Simulation summary

* 2H-WSe<sub>2</sub> in P6<sub>3</sub>/mmc, Re–H defect pair (Re<sub>W</sub>–H<sub>i</sub>), 2H polytype, at the measured lattice, charge +1, C2v symmetry, atom: the defect's H, with 2 W and 1 Re as neighbours: DFT-r2SCAN maximum eigenvalue of the atom's 3×3 on-site Hessian block (all other atoms frozen) 7.55 eV/Å², on-site IFC (intermediate axis, other atoms fixed) 4.76 eV/Å², on-site IFC (softest axis, other atoms fixed) 2.65 eV/Å², decrease in harmonic zero-point energy on replacing hydrogen with deuterium 62 meV